CaMgNH in Imma was studied in PBEsol (remark: doubtful: it includes the strain energy of another functional's geometry), where its total-energy difference E − E(ordered I-4m2) equals -76.11 meV per atom.

Within PBE, orthorhombic Hf4CN2 in #66 (remark: doubtful: it includes the strain energy of another functional's geometry) is found to have a total-energy difference E − E(ordered I-4m2) of 0.221 meV per atom.

Within r2SCAN, orthorhombic In3PAs2 in #21 is found to have a total-energy difference E − E(ordered I-4m2) of -0.414 meV per atom.

Within r2SCAN, orthorhombic InGa2N3 in #20 is found to have a total-energy difference E − E(ordered I-4m2) of -9.644 meV per atom.